Simulation summary

When the W-V-Pd compound WVPd$_4$ (#123) is calculated with WC, the near-Fermi-level density of states (DOS, window half-width ≈ 0.2 eV) is 0.888 states/eV per atom.
We ran DFT (r2SCAN) on the Ta-Au compound TaAu$_5$ (#12) and found that its near-Fermi-level density of states (DOS, window half-width ≈ 0.2 eV) is 0.367 states/eV per atom.
We ran DFT (LDA) on the hafnium cobalt nickel silicide HfCoNiSi$_3$ (#160) (under 4 GPa pressure) and found that its near-Fermi-level density of states (DOS, window half-width ≈ 0.2 eV) is 0.349 states/eV per atom.
We ran BEEF-vdW on the calcium tantalum nitride CaTaN$_2$ (#166) and found that its near-Fermi-level density of states (DOS, window half-width ≈ 0.2 eV) is 0.338 states/eV per atom and its mean carrier speed at the Fermi energy is 5.674 10⁵ m/s.
When the Ca-Pt-Cu compound CaPt$_3$Cu$_2$ (#191) is calculated with DFT (LDA) (remark: doubtful), the near-Fermi-level density of states (DOS, window half-width ≈ 0.2 eV) is 0.503 states/eV per atom.
When Nb3Mo5 (P-4m2) is calculated with DFT-PBEsol, the near-Fermi-level density of states (DOS, window half-width ≈ 0.2 eV) is 0.544 states/eV per atom, the Hill-averaged shear modulus G$_H$ is 98.14 GPa, the VRH-averaged elastic modulus E is 259.6 GPa, the elastic stiffness constant C$_{11}$ is 368.1 GPa, the elastic stiffness constant C$_{12}$ is 211.8 GPa and the elastic stiffness constant C$_{13}$ is 151.2 GPa.
When InGa$_3$P$_2$Bi$_2$ (#115) is calculated with DFT-PBEsol, the near-Fermi-level density of states (DOS, window half-width ≈ 0.2 eV) is 0.167 states/eV per atom.
We ran DFT (r2SCAN) on the Y-Zn-Ni-Sn compound YZnNiSn$_2$ (#119) (keeping the YZnNiGe$_2$ lattice) and found that its near-Fermi-level density of states (DOS, window half-width ≈ 0.2 eV) is 0.196 states/eV per atom.
When GeSe$_2$ (germanium diselenide) (#166) is calculated with TASK, the near-Fermi-level density of states (DOS, window half-width ≈ 0.2 eV) is 0.277 states/eV per atom and the mean carrier speed at the Fermi energy is 3.891 10⁵ m/s.
We ran DFT-PBEsol on Mg$_2$Sc$_2$Au$_2$AgZn (#115) and found that its near-Fermi-level density of states (DOS, window half-width ≈ 0.2 eV) is 0.556 states/eV per atom, its Hill-averaged shear modulus G$_H$ is 37.81 GPa, its VRH-averaged elastic modulus E is 99.99 GPa, its elastic stiffness constant C$_{11}$ is 160.0 GPa, its elastic stiffness constant C$_{12}$ is 39.23 GPa and its elastic stiffness constant C$_{13}$ is 81.38 GPa.
When the ytterbium palladium silicide YbPd$_2$Si$_2$ (#139) is calculated with r²SCAN+rVV10 (remark: doubtful: the average over energy may be far from the value at the Fermi level itself, and can even change the other way), the near-Fermi-level density of states (DOS, window half-width ≈ 0.2 eV) is 1.574 states/eV per atom.
We ran DFT-PBEsol on the Nb-Ru compound NbRu$_3$ (#194) and found that its near-Fermi-level density of states (DOS, window half-width ≈ 0.2 eV) is 1.347 states/eV per atom.
We ran DFT-PBEsol on the Ni-Zn-Al compound NiZnAl (#131) (keeping the NiZnGa lattice) and found that its near-Fermi-level density of states (DOS, window half-width ≈ 0.2 eV) is 0.373 states/eV per atom, its maximum spin magnetic moment on a single atom is 0.000 μ_B, its orientationally averaged unscreened plasma frequency is 6.444 eV, its in-plane Drude plasma frequency is 7.003 eV, its free-carrier plasma energy in the c direction is 5.144 eV and its direction-averaged ρλ is 9.955 10⁻¹⁶ Ω m².
We ran DFT-PBEsol on SnGe$_3$C$_2$ (#156) ((0001) biaxial strain, ε = +1.6%) and found that its near-Fermi-level density of states (DOS, window half-width ≈ 0.2 eV) is 0.118 states/eV per atom, its ΔE vs. the undeformed cell is 5.551 meV/atom and its average of the two in-plane principal stresses (tension taken as positive) is 3.348 GPa.
We ran AM05 on Ti3S3Se2Te (R3) (+1.2% uniaxial strain along [0001]) and found that its near-Fermi-level density of states (DOS, window half-width ≈ 0.2 eV) is 0.341 states/eV per atom.
When the Ti-Mo-Ru-Pt compound TiMoRuPt (#47) is calculated with DFT (LDA), the near-Fermi-level density of states (DOS, window half-width ≈ 0.2 eV) is 0.996 states/eV per atom and the mean carrier speed at the Fermi energy is 4.508 10⁵ m/s.
When the Mg-Ni-Ga compound Mg$_4$NiGa (#97) is calculated with DFT-PBEsol, the near-Fermi-level density of states (DOS, window half-width ≈ 0.2 eV) is 0.386 states/eV per atom, the Hill-averaged shear modulus G$_H$ is 26.74 GPa, the VRH-averaged elastic modulus E is 70.04 GPa, the elastic stiffness constant C$_{11}$ is 77.48 GPa, the elastic stiffness constant C$_{12}$ is 58.65 GPa and the elastic stiffness constant C$_{13}$ is 42.96 GPa.
When Sn3TeS2Se3 (P3m1) is calculated with MGGAC, the near-Fermi-level density of states (DOS, window half-width ≈ 0.2 eV) is 0.093 states/eV per atom.
When the Mg-Y-Ir compound MgYIr$_4$ (#216) is calculated with PBEsol+SOC, the near-Fermi-level density of states (DOS, window half-width ≈ 0.2 eV) is 0.942 states/eV per atom.
We ran r²SCAN+rVV10 on CoCuPt8 (Cmmm) and found that its near-Fermi-level density of states (DOS, window half-width ≈ 0.2 eV) is 1.168 states/eV per atom, its DOS spin polarization near E$_F$ is -17.29 % and its maximum spin magnetic moment on a single atom is 2.275 μ_B.
When the Co-Cu-Al compound CoCuAl$_2$ (#67) is calculated with DFT-PBEsol, the near-Fermi-level density of states (DOS, window half-width ≈ 0.2 eV) is 0.114 states/eV per atom, the Hill-averaged shear modulus G$_H$ is 93.17 GPa, the VRH-averaged elastic modulus E is 234.2 GPa, the ν (Hill average) is 0.257, the polycrystalline longitudinal elastic wave velocity v$_l$ is 6.861 km/s and the polycrystalline transverse sound velocity is 3.926 km/s.
When Ca2AuCu3 (Cm) (on the lattice of Ca2AuZn3) is calculated with BEEF-vdW, the near-Fermi-level density of states (DOS, window half-width ≈ 0.2 eV) is 0.391 states/eV per atom.
When the Ta-Pd compound Ta$_2$Pd (#140) is calculated with DFT-PBEsol, the near-Fermi-level density of states (DOS, window half-width ≈ 0.2 eV) is 0.957 states/eV per atom, the Hill-averaged shear modulus G$_H$ is 70.29 GPa, the VRH-averaged elastic modulus E is 191.3 GPa, the orientationally averaged unscreened plasma frequency is 3.671 eV, the in-plane Drude plasma frequency is 3.265 eV and the free-carrier plasma energy in the c direction is 4.372 eV.
We ran mBEEF on Sr2Ru4Si2AsP (Amm2) (-1% uniaxial strain along [010]) and found that its near-Fermi-level density of states (DOS, window half-width ≈ 0.2 eV) is 0.456 states/eV per atom, its ΔE vs. the undeformed cell is 1.433 meV/atom and its σ$_{uniaxial}$ (tensile > 0) is -2.512 GPa.